Computed values

| crystal | case | method | minimum Ga–N(amine) bond distance [angstrom] | d_max(Ga–N_amine) [angstrom] | min. Ga–water bond length [angstrom] | maximum Ga–O distance to coordinated water [angstrom] |
|---|---|---|---|---|---|---|
| Ga(C₄H₁₃N₃)(H₂O)₃³⁺ (aq) | octahedral, singlet, ligand bound by 3 amine N; ligand, in any protonation state: diethylenetriamine | B3LYP-D4/C-PCM with no outer waters | 2.045 | 2.075 | 2.034 | 2.072 |